First-principles data

transition-state theory on rev-vdW-DF2//r2SCAN+rVV10 predicts that the reaction [C5H9O2]* + HfCl4 → Cl* + [C5H9O2]HfCl3 at a full inhibitor layer of pivalic acid (bound by tBuCOOH + NH2* → C5H9O2* + NH3; 3.4 per nm²), less one molecule per cell, on NH2/NH-terminated amorphous Si3N4 (4.3 NH2/nm², 4.3 NH/nm²) (1.16 nm² cell, gas at 10 Pa) (remark: not checked against measurements; an unconfirmed saddle; its edge-sharing tetrahedra may be unusually reactive; one patch of a glass that a learned potential made; the slab has a lower form; with estimated vibrations) has a decadic logarithm of the rate coefficient in s⁻¹ for reaction out of the adsorbed state at 250 °C of -4.3.
transition-state theory on optB88-vdW//r2SCAN+rVV10 predicts that the reaction HfCl4 → HfCl3* + Cl* at a full inhibitor layer of CF3COOH (bound by CF3COOH → C2O2F3* + ½ H2; 6.3 per nm²) on clean (0001) facet of Ru (1.57 nm² cell, gas at 10 Pa) (remark: not checked against measurements; the inhibitors move aside, over an unknown barrier; with estimated vibrations) has a decadic logarithm of the rate coefficient in s⁻¹ for reaction out of the adsorbed state at 250 °C of -11.5.